According to r²SCAN ΔSCF on r²SCAN+rVV10 geometries, a C atom (in C6H14NSi; bonded to 3 H and Si; one of 2 alike) of the adsorbed product of the step O-H* + SiMe3(NC4H8) → O-SiMe2(NC4H8)* + CH4 on SiO₂ (amorphous, 4.1 surface OH per nm²) (coverage 0.69 per nm²) (remark: its lab check passed, but had no case like this; one small patch, and a learned potential made the glass; the surface is metastable, as it has a lower form; the product may have lower forms) has an E_B(C 1s) (adsorbate-free surface E_vac = 0, calibrated to one experimental line) of 289.91 eV.